First-principles data

Formula & Space group & Functional & Density [g/cm³] & Energy above competing phases [meV/atom] & Cohesive energy [eV/atom] & States at Fermi level [per eV per atom] \\
\hline
hexagonal Ca2 Tl1 & P63/mmc & r2SCAN & 5.00 & 39 & 2.49 & 1.16 \\
tetragonal La4 Pb2 Ru1 & I-42d & r2SCAN & 7.96 & 123 & 4.51 & 0.90 \\